DFT results

Q: What does rVV10 give for a neutral molybdenum-site vacancy (next to 6 Se) in TaMo$_3$Se$_7$Te in Cm (supercell of 24 atoms) (remark: doubtful: it relaxed to a cell whose proportions differ from the given one's by over 8%)?
A: The electronic DOS in a window of about ±0.4 eV centered on the Fermi energy is 0.362 states/eV per atom.

Q: What does GGA-PBEsol give for a tin atom occupying an aluminum lattice site (4-fold site) in SrAl in Cmcm (1/16 substitution)?
A: The electronic DOS in a window of about ±0.4 eV centered on the Fermi energy is 0.749 states/eV per atom.

Q: What does HSE06 give for a neutral silicon-site vacancy (site 1 of 2) in ordered Sn$_{0.6}$Si$_{0.4}$ in Imma (supercell of 30 atoms) (remark: doubtful: a label or description may not fit the structure that was computed)?
A: The electronic DOS in a window of about ±0.4 eV centered on the Fermi energy is 0.167 states/eV per atom.

Task: estimate the r²SCAN result for La$_2$Pt$_3$InGe$_4$ in P$\bar{4}$m2.
Answer: electronic DOS in a window of about ±0.4 eV centered on the Fermi energy 0.319 states/eV per atom